In experiments on unstrained Y (hcp, P63/mmc), a = 3.67 Å (99.5% pure) and the density is 4.47 g/cm³ (293 K). At the PBEsol level, hexagonal close-packed Y (+1.2% biaxial strain in the (0001) plane) shows a lattice constant a of 3.636 Å, a lattice constant c of 5.554 Å, a density of 4.643 g/cm³, a mean distance to the nearest neighbour of 3.481 Å, a shortest distance from Y to its first shell of neighbours of 3.481 Å and a longest distance from Y to its first shell of neighbours of 3.636 Å.
At the rev-vdW-DF2 level, Mo1 Se8 Sn2 V1 (No. 10) shows a lattice constant a of 6.838 Å, a lattice constant b of 3.559 Å, a lattice constant c of 11.48 Å, a density of 6.048 g/cm³, a mean distance to the nearest neighbour of 2.560 Å and a β of the conventional cell of 92.76 °.
According to PBEsol, Li3N-type Na3N has a lattice constant a of 4.429 Å, a lattice constant c of 4.718 Å, a density of 1.719 g/cm³, a mean distance to the nearest neighbour of 2.458 Å, a shortest distance from N to its first shell of neighbours of 2.359 Å and a longest distance from N to its first shell of neighbours of 2.557 Å.
According to PBEsol, Co11 Mo2 Ni1 Ta2 (No. 38) (-2.25% biaxial strain in the (001) plane) has a lattice constant a of 7.955 Å, a lattice constant b of 4.965 Å, a lattice constant c of 8.924 Å, a density of 11.88 g/cm³, a mean distance to the nearest neighbour of 2.420 Å and a shortest distance from Ta to its first shell of neighbours of 2.483 Å.
According to PBE, ordered In0.5Ga0.5P0.5As0.5 (No. 156) (+2% biaxial strain in the (0001) plane) has a lattice constant a of 4.207 Å, a lattice constant c of 13.53 Å, a density of 4.651 g/cm³, a mean distance to the nearest neighbour of 2.513 Å, a shortest distance from In to its first shell of neighbours of 2.576 Å and a longest distance from In to its first shell of neighbours of 2.682 Å.
At the PBEsol level, Ag2 Cu7 Ni1 Pt2 (No. 47) (-3.6% biaxial strain in the (001) plane) shows a lattice constant a of 3.483 Å, a lattice constant b of 3.657 Å, a lattice constant c of 11.76 Å, a density of 12.30 g/cm³, a mean distance to the nearest neighbour of 2.526 Å and a shortest distance from Cu to its first shell of neighbours of 2.525 Å.
According to PBE, Ge2 Pb1 Sn1 (No. 25) (-0.8% uniaxial strain along [001]) has a lattice constant a of 4.364 Å, a lattice constant b of 4.496 Å, a lattice constant c of 6.411 Å, a density of 6.220 g/cm³, a mean distance to the nearest neighbour of 2.657 Å and a shortest distance from Sn to its first shell of neighbours of 2.708 Å.
At the PBEsol level, Co1 Fe1 Ni1 Pt1 (No. 6) (-1.5% uniaxial strain along [100]) shows a lattice constant a of 6.890 Å, a lattice constant b of 2.627 Å, a lattice constant c of 8.607 Å, a density of 12.86 g/cm³, a mean distance to the nearest neighbour of 2.475 Å and a shortest distance from Co to its first shell of neighbours of 2.445 Å.
According to LDA, ordered In0.4Ga0.6As0.6Sb0.4 (No. 160) has a lattice constant a of 4.202 Å, a lattice constant c of 52.13 Å, a density of 5.669 g/cm³ and a mean distance to the nearest neighbour of 2.546 Å.
At the rev-vdW-DF2 level, ordered W0.25Mo0.75STe (No. 156) (-0.75% uniaxial strain along [11-20]) shows a lattice constant a of 3.349 Å, a lattice constant c of 26.63 Å, a density of 7.163 g/cm³, a mean distance to the nearest neighbour of 2.555 Å, a shortest distance from S to its first shell of neighbours of 2.429 Å and a longest distance from S to its first shell of neighbours of 2.458 Å.
At the PBEsol level, ordered Ge0.25Si0.75 (No. 160) shows a lattice constant a of 3.888 Å, a lattice constant c of 19.04 Å, a density of 3.136 g/cm³, a mean distance to the nearest neighbour of 2.366 Å, a shortest distance from Si to its first shell of neighbours of 2.352 Å and a longest distance from Si to its first shell of neighbours of 2.409 Å.
At the PBEsol level, Cu5 In3 O4 (No. 6) (at 4 GPa) shows a lattice constant a of 5.160 Å, a lattice constant b of 6.166 Å, a lattice constant c of 5.565 Å, a density of 7.169 g/cm³ and a mean distance to the nearest neighbour of 1.949 Å.